According to r²SCANh, MgGaTlSe$_{2}$Te$_{2}$ [C2, #5] has a calculated minimum direct band gap of 1.361 eV.